DFT results

formula, case, theory, remark, segregation energy from the seventh atomic layer to the top atomic layer (negative if favourable) [eV], segregation energy from the seventh atomic layer to the third atomic layer (a fourfold site) (negative if favourable) [eV], segregation energy from the seventh atomic layer to the third atomic layer (a threefold site next to one anion) (negative if favourable) [eV], segregation energy from the seventh atomic layer to the fifth atomic layer (negative if favourable) [eV]
clean GaAs(001)-β2(2×4), "neutral Bi atom on As's site, 2.55 nm² cell", ωB97M-V//r2SCAN+rVV10, r2SCAN+rVV10 missed its lab check, -0.96, -0.43, -1.04, -0.21